First-principles data

r2SCAN meta-GGA run on interstitial O at the asymmetric 48.9° grain boundary (1 -4 0)/(-10 -2 7) (Σ51) in bcc Mo, site ranked 3 of 121 from the most stable by a learned potential, 0.81 solute atoms per nm² (remark: the solute changed the boundary's structure) finished: nearest-neighbour O–Mo spacing (minimum) = 2.00 Å, Bader charge of the O solute = -1.22 e, volume of the O solute's Voronoi cell = 12.3 Å³